Simulation summary

Task: estimate the harmonic transition-state theory on optB88-vdW//rev-vdW-DF2 result for the reaction Ni(iPr-dad)* → Ni* + iPr-dad* on Ni/Si-terminated NiSi(111) (iPr-dad: 1,4-diisopropyl-1,4-diazabutadiene) (remark: the same calculation in rev-vdW-DF2 missed its lab check on barriers; the surface itself rearranges; the saddle has no imaginary mode on a rigid slab).
Answer: log₁₀(k_−1/s⁻¹), reverse step, per site with θ = 1 for each reacting adsorbate, T = 300 °C 0.9

Q: What does HISS give for Si• with Ge, O and Si back bonds near the interface of HfO₂/SiO₂ on Si₀.₇₅Ge₀.₂₅(001) coherently strained to Si (0.6 Å into the Si0.75Ge0.25 from interface 1, the upper (001) face of Si0.75Ge0.25 against SiO2, total charge 0, reaction: Si• + H2O → Si-OH + H) (remark: one path at one site in one model; the released atom ends up bonded, not free; an end point may not be fully relaxed; the path dips below its end; the products have a lower arrangement; not checked against measurements)?
A: The final-state energy relative to the isolated neutral dangling bond and gas-phase H₂O is -0.10 eV.

Task: estimate the LDA on r²SCAN+rVV10 geometries result for a zero-bias MIM junction of FE Hf₀.₅Zr₀.₅O₂(111) (Pca2_1) with Ru(0001) on both sides (6 cation planes thick, ordered alloy, hcp Ru strained to fit the film, abrupt single-domain model, polarization counted from cubic fluorite, with Nb in place of the metal of the electrode's first plane at its top interface, at the bottom electrode) (remark: the same calculation in r2SCAN+rVV10 missed its lab check; includes any change in the interface's bonding).
Answer: ΔφBn on switching P from pointing toward the electrode to pointing away from it -0.22 eV

Task: estimate the DFT (r2SCAN) result for vacancy-assisted La migration in WC in No. 187 (substitutional on the W site, paired with V_W).
Answer: lanthanum Bader net charge in the minimum-energy state 1.34 e, m_La, lowest-energy state 0 Bohr magnetons, defect relaxation volume in the ground state 9.0 Å³ and minimum La-C distance in the ground state 2.30 Å

Task: estimate the r²SCAN on r²SCAN+rVV10 geometries result for a surface Si atom (bonded to Cl, 2 Si and Ge; 3.4 Å below the adsorbate-free surface's top heavy atom) beside intact adsorbed RuO4 on Si0.5Ge0.5(100)-(2×1), with one Cl on each dimer atom (coverage 0.82 per nm²) (remark: one random arrangement of the alloy; at best metastable, as a reacted form is lower; a bond of the surface opens).
Answer: ground-state Bader charge of Si 0.53 e and net Bader charge of the core-ionized silicon atom, core-hole charge included -0.39 e

Task: estimate the harmonic transition-state theory on r²SCAN+rVV10//rev-vdW-DF2 result for the reaction Ir(EtCp)(CO)2* → Ir(cyclo[C(CHCH3)CHCHCHCH])(CO)2* + H* on Ir(111) precovered with 5.6 NH per nm² (cell cross-section 1.61 nm^2) (remark: the same calculation in rev-vdW-DF2 missed its lab check on clean surfaces' barriers; the layer has a lower arrangement that the search missed; the layer rearranges into a higher form than its reference, and a lower one may exist; the search may have missed a lower arrangement of the layer; may be too fast, as any rise to the separated fragments isn't counted).
Answer: log10 γ (reaction probability per gas-phase collision with the surface, no blocking by the layer, 300 °C) 0.0

Task: estimate the r²SCAN molecular dynamics result for one impact of a neutral 50 eV Ar atom on bare W(110) slab (polar angle of incidence 75°, impact parameters of 1.83 Å and 1.43 Å with respect to two first-layer W atoms, surface temperature 0 K, depth counted downward from the top host atom) (remark: one trajectory, not a mean).
Answer: kinetic energy (KE) of the substrate atoms at a simulation time of 153.4 fs 0.18 eV and kinetic energy (KE) of the substrate atoms at a simulation time of 199.2 fs 0.30 eV

Q: What does ωB97X-D3(BJ) give for the exit-channel complex of the gas-phase Rh(C₂H₅)₂Cl + Zn(C₂H₅)₂ → Rh(C₂H₅)₃ + Zn(C₂H₅)Cl ligand exchange (2S+1 = 1)?
A: The Zn-Cl bond distance (bond that forms during the reaction) is 2.28 Å and the Mayer bond order of the new Zn–Cl bond made by the reaction is 0.65.